Simulation summary

Task: estimate the LDA result for Ca2Ti2SnO8 in C2/m, No. 12 (remark: doubtful).
Answer: mh* (harmonic average over directions) 2.409 m_e

Q: What does r2SCAN give for HfSn2C3 in P3m1, No. 156?
A: The mh* (harmonic average over directions) is 0.477 m_e.

Task: estimate the PBEsol result for Cd3ZnTe4 in P3m1, No. 156.
Answer: mh* (harmonic average over directions) 0.170 m_e, Voigt–Reuss–Hill shear modulus 15.16 GPa, VRH Young's modulus 40.66 GPa, C11 62.59 GPa and C12 33.60 GPa

Task: estimate the PBEsol result for InAlGa2Se6 in Cm.
Answer: mh* (harmonic average over directions) 0.809 m_e, Voigt–Reuss–Hill shear modulus 25.12 GPa, VRH Young's modulus 65.59 GPa, isotropic Poisson ratio (VRH) 0.305 and polycrystalline longitudinal sound velocity 4.079 km s⁻¹

Task: estimate the HSE06 result for BaCdSnO4 in Pmc21, No. 26.
Answer: mh* (harmonic average over directions) 3.343 m_e

Task: estimate the r2SCAN+rVV10 result for HfNb2WO10 in P4mm, No. 99 (remark: doubtful).
Answer: mh* (harmonic average over directions) 0.597 m_e

Q: What does WC give for Cs2La2ZnCdS6 in Amm2 (remark: doubtful)?
A: The mh* (harmonic average over directions) is 0.850 m_e.

Q: What does r2SCAN give for AgGaGeO4 in I-4, No. 82 (remark: doubtful)?
A: The mh* (harmonic average over directions) is 3.274 m_e.

Q: What does r2SCAN give for SrCdOTe in Cmc21, No. 36?
A: The mh* (harmonic average over directions) is 0.412 m_e and the highest zone-center phonon frequency of the computed cell is 441.1 cm^-1.

Task: estimate the LDA result for LaZrBiO6 in P312, No. 149 (remark: doubtful).
Answer: mh* (harmonic average over directions) 3.099 m_e

Task: estimate the PBEsol result for SrSiP2 in I-42d, No. 122.
Answer: mh* (harmonic average over directions) 0.379 m_e, Voigt–Reuss–Hill shear modulus 27.54 GPa, VRH Young's modulus 71.46 GPa, C11 139.5 GPa, C12 57.32 GPa and C13 35.76 GPa

Task: estimate the PBEsol result for Cs2ThBr2Cl3I in Fmm2.
Answer: mh* (harmonic average over directions) 0.950 m_e and highest zone-center phonon frequency of the computed cell 280.6 cm^-1

Q: What does PBEsol give for CsPbSb in P63mc, No. 186?
A: The mh* (harmonic average over directions) is 0.314 m_e, the Voigt–Reuss–Hill shear modulus is 10.64 GPa, the VRH Young's modulus is 27.09 GPa, the C11 is 33.88 GPa and the C12 is 15.36 GPa.

Q: What does PBEsol give for SrSeF6 in C2/m, No. 12 (remark: doubtful)?
A: The mh* (harmonic average over directions) is 1.405 m_e.

Q: What does PBEsol give for Ga5In3P8 in P3m1, No. 156?
A: The mh* (harmonic average over directions) is 0.263 m_e, the Voigt–Reuss–Hill shear modulus is 41.68 GPa, the VRH Young's modulus is 105.6 GPa, the C11 is 133.8 GPa and the C12 is 49.29 GPa.

Q: What does r2SCAN give for Al2TeSe4 in I4/m, No. 87?
A: The mh* (harmonic average over directions) is 0.951 m_e.

Q: What does PBEsol give for GeSi11 in P-4m2, No. 115?
A: The mh* (harmonic average over directions) is 0.210 m_e, the Voigt–Reuss–Hill shear modulus is 60.95 GPa, the VRH Young's modulus is 149.7 GPa, the C11 is 181.0 GPa and the C12 is 33.77 GPa.

Task: estimate the PBEsol result for ScAg2GaS4 in I-4.
Answer: mh* (harmonic average over directions) 2.086 m_e, Voigt–Reuss–Hill shear modulus 13.31 GPa, VRH Young's modulus 37.53 GPa, C11 78.07 GPa and C12 62.43 GPa

Q: What does r2SCAN give for Rb2AuCl in P4/mmm, No. 123?
A: The mh* (harmonic average over directions) is 0.427 m_e.

Task: estimate the PBEsol result for SrMg2As2 in I4/mmm, No. 139 (remark: doubtful: the gap is so narrow that the bands may be inverted).
Answer: mh* (harmonic average over directions) 0.384 m_e

Q: What does mBJ give for Ag2ZnSiS2Se2 in C2, No. 5?
A: The mh* (harmonic average over directions) is 1.326 m_e.

Task: estimate the EV93 result for RbNaTl2BrCl3 in Pm (remark: doubtful).
Answer: mh* (harmonic average over directions) 1.468 m_e

Task: estimate the r2SCAN result for RbMg4P2Bi in P4/mmm, No. 123 (remark: doubtful).
Answer: mh* (harmonic average over directions) 0.410 m_e

Q: What does HISS give for Ba2CaBi2 in P-3m1?
A: The mh* (harmonic average over directions) is 0.222 m_e and the mixing energy relative to Ba3Bi2 and Ca3Bi2 in the P-3m1 structure is 68.51 meV per atom.

Task: estimate the rVV10 result for BiSbSe3 in Pmn21, No. 31.
Answer: mh* (harmonic average over directions) 0.756 m_e, highest zone-center phonon frequency of the computed cell 191.1 cm^-1 and mixing energy relative to Sb2Se3 and Bi2Se3 in the Pnma structure 4.595 meV per atom

Q: What does HSE06 give for Hg3ZnSe2STe in Cm?
A: The mh* (harmonic average over directions) is 0.139 m_e and the mixing energy relative to Hg3ZnS3Te and Hg3ZnSe3Te in the R3m structure is 2.338 meV per atom.

Q: What does r2SCAN give for K2PtF4Cl2 in I4/mmm, No. 139 (remark: doubtful)?
A: The mh* (harmonic average over directions) is 2.169 m_e.

Task: estimate the r2SCAN+rVV10 result for MgGaAlSe2Te2 in C2, No. 5 (remark: doubtful).
Answer: mh* (harmonic average over directions) 0.400 m_e

Task: estimate the optB88-vdW result for LiAgCdSiSe3Te in P1, No. 1.
Answer: mh* (harmonic average over directions) 0.893 m_e

Task: estimate the PBEsol+D3 result for Li4AuI2Cl in P2/m (remark: doubtful).
Answer: mh* (harmonic average over directions) 0.447 m_e

Q: What does BEEF-vdW give for MgYNO in Pmc21 (remark: doubtful)?
A: The mh* (harmonic average over directions) is 0.565 m_e.

Task: estimate the rVV10 result for LiSbS2 in Pnma, No. 62 (remark: doubtful).
Answer: mh* (harmonic average over directions) 1.066 m_e